r2SCAN+rVV10 predicts that an individual Ge atom on the (110) surface of Ta has a shortest adatom–Ta bond length at the saddle point of the hop with the lowest activation energy of 2.53 Å, a height above the topmost atom of the clean surface at the saddle point of the lowest-barrier hop of 1.91 Å, a Bader charge at the transition state of the lowest-barrier hop of -0.67 e and an abs(m_s) of the adatom from Hirshfeld partitioning, saddle point of the lowest-barrier hop of 0.00 μB.